r²SCAN predicts that the (10$\bar{1}$1) surface of Co$_{7}$Ni$_{2}$ (space group P$\bar{3}$1m, #162) (9.4 Å slab) has a surface formation energy of 2.66 J m-2.
r²SCAN predicts that the (11$\bar{2}$0) surface of Au$_{3}$Cu (space group R$\bar{3}$m, #166) (7.1 Å slab) has a surface formation energy of 1.19 J m-2.
HSE gives the (001) surface of YbPtGe (space group Pnma, #62) (14.9 Å slab) (remark: doubtful: it includes the strain energy of another functional's geometry) a surface formation energy of 1.22 J m-2.
r²SCAN predicts that the (110) surface of Ru$_{2}$PtCuAl$_{2}$ (space group P4/mmm, #123) (4.3 Å slab) has a surface formation energy of 1.92 J m-2.
HSE gives the (010) surface of Ge$_{2}$Si$_{5}$C (space group Cm, #8) (7.3 Å slab) (remark: doubtful: it includes the strain energy of another functional's geometry) a surface formation energy of 1.02 J m-2.
r2SCAN+SOC predicts that the (100) surface of HfZr2N (space group Cmc21) (8.0 Å film) (remark: doubtful: it includes the strain energy of another functional's geometry) has a surface formation energy of 2.19 J m-2.
HISS predicts that the (110) surface of Hf$_{2}$Ta$_{2}$NbC$_{5}$ (space group I4/mmm, #139) (9.0 Å slab) (remark: doubtful: it includes the strain energy of another functional's geometry) has a surface formation energy of 1.68 J m-2.
GGA-PBEsol predicts that the (001) surface of ZrPtSi$_{2}$ (space group Cmcm, #63) (9.8 Å slab) has a surface formation energy of 1.72 J m-2.
MACE-MPA-0 (machine-learned potential) predicts that the (010) surface of Sc$_{2}$Co$_{2}$Si (space group C2/c, #15) (10.0 Å slab) has a surface formation energy of 1.79 J m-2.
BLYP predicts that the (101) surface of Y$_{5}$AgIn$_{4}$ (space group P4/mmm, #123) (10.5 Å slab) (remark: doubtful: it includes the strain energy of another functional's geometry) has a surface formation energy of 0.94 J m-2.
GGA-PBEsol predicts that the (110) surface of Mg$_{4}$ScZn$_{5}$ (space group P4/mmm, #123) (6.9 Å slab) (remark: doubtful: the cells may differ in a second way, such as a distortion that only some of them made, so their differences needn't come from the stated change) has a surface formation energy of 0.96 J m-2.
PET-OMAD-S (machine-learned potential) predicts that the (110) surface of MoRu3Al2 (space group P4/mmm) (6.3 Å film) has a surface formation energy of 2.55 J m-2.
r2SCAN+SOC gives the (110) surface of In2PBi (space group I-42d) (8.9 Å film) a surface formation energy of 0.45 J m-2.
PET-OMat-S (machine-learned potential) predicts that the (101) surface of LaSc5Rh4 (space group P4/mmm) (12.6 Å film) has a surface formation energy of 1.53 J m-2.
HSE03 predicts that the (110) surface of BaSrIn (space group F-43m) (11.5 Å film) (remark: doubtful: it includes the strain energy of another functional's geometry) has a surface formation energy of 0.40 J m-2.
GGA-PBEsol gives the (0001) surface of Ta$_{2}$MoCo$_{9}$ (space group P$\bar{3}$m1, #164) (6.2 Å slab) a surface formation energy of 3.00 J m-2.
SOGGA gives the (110) surface of TiTaMo$_{2}$ (space group Cmcm, #63) (10.3 Å slab) (remark: doubtful: it includes the strain energy of another functional's geometry) a surface formation energy of 3.21 J m-2.
PET-OMat-S (machine-learned potential) gives the (110) surface of Hf$_{2}$NiC (space group Cmcm, #63) (9.8 Å slab) a surface formation energy of 2.30 J m-2.
HSE gives the (11$\bar{2}$0) surface of MgV$_{4}$GaC$_{2}$ (space group P$\bar{6}$m2, #187) (5.8 Å slab) (remark: doubtful: it includes the strain energy of another functional's geometry) a surface formation energy of 2.59 J m-2.
r²SCAN predicts that the (010) surface of CdHg$_{3}$ZnSe$_{5}$ (space group Imm2, #44) (8.5 Å slab) has a surface formation energy of 0.24 J m-2.
optPBE-vdW gives the (110) surface of Mo$_{5}$Pt$_{4}$ (space group I4/mmm, #139) (11.8 Å slab) (remark: doubtful: it includes the strain energy of another functional's geometry) a surface formation energy of 2.22 J m-2.
HSE predicts that the (100) surface of Ag$_{4}$Al$_{5}$ (space group P$\bar{1}$, #2) (16.1 Å slab) (remark: doubtful: it includes the strain energy of another functional's geometry) has a surface formation energy of 0.96 J m-2.
GGA-PBEsol gives the (100) surface of ZrGa$_{2}$Al (space group I$\bar{4}$m2, #119) (7.7 Å slab) a surface formation energy of 1.76 J m-2.
PET-OMat-S (machine-learned potential) gives the (100) surface of YbAg$_{2}$Si$_{2}$ (space group I4/mmm, #139) (6.2 Å slab) a surface formation energy of 1.21 J m-2.
SevenNet-0 (machine-learned potential) predicts that the (11$\bar{2}$0) surface of RbGeSbBr$_{6}$ (space group P312, #149) (7.2 Å slab) has a surface formation energy of 0.03 J m-2.
HISS gives the (110) surface of Y$_{4}$ScAu$_{5}$ (space group P4/mmm, #123) (7.4 Å slab) (remark: doubtful: it includes the strain energy of another functional's geometry) a surface formation energy of 1.14 J m-2.
HSE predicts that the (11$\bar{2}$0) surface of HfTi$_{2}$C$_{2}$N (space group P3m1, #156) (9.3 Å slab) (remark: doubtful: it includes the strain energy of another functional's geometry) has a surface formation energy of 3.63 J m-2.
HSE predicts that the (100) surface of RuCo$_{2}$CuAl$_{4}$ (space group I4/mmm, #139) (3.9 Å slab) (remark: doubtful: it includes the strain energy of another functional's geometry) has a surface formation energy of 1.55 J m-2.
r²SCAN gives the (11$\bar{2}$0) surface of CsHgBiF$_{6}$ (space group P312, #149) (9.4 Å slab) a surface formation energy of 0.19 J m-2.
GGA-PBEsol predicts that the (010) surface of Sr2HfTe4 (space group Pbam) (6.6 Å film) has a surface formation energy of 0.52 J m-2.
LDA predicts that the (110) surface of HfPt2Au (space group P4/mmm) (9.7 Å film) (remark: doubtful: it includes the strain energy of another functional's geometry) has a surface formation energy of 1.64 J m-2.
r2SCAN+SOC gives the (001) surface of PtPd$_{8}$Sn$_{2}$ (space group Immm, #71) (5.9 Å slab) (remark: doubtful: it includes the strain energy of another functional's geometry) a surface formation energy of 1.45 J m-2.